Computed values

formula & symmetry & system & method & remark & energy of substitution [eV] \\
\hline
CaFeNiSi2 & I-4m2 & Zn substituting for Fe, 1 in 5 & r2SCAN & - & 0.2 \\
KNaNb$_2$O$_6$ & Pm & chlorine atom occupying an oxygen lattice site (Cl$_{O}$) (site 1 of 6), 1 in 24 & HSE06 & doubtful: it includes the strain energy of another functional's geometry & 2.6 \\